Computed values

With DFT-PBEsol, we obtain for WMo$_{4}$Te$_{4}$Se$_{6}$ in Cm, #8 a clamped-ion dielectric permittivity ε(∞) of 14.61, a wavenumber of the lowest optical phonon at the Γ point of 44 1/cm, a highest zone-centre vibrational frequency including the LO shift of 339 1/cm, an average W BEC of -1.99 e and a maximum refractive index n over all polarization directions of 4.23.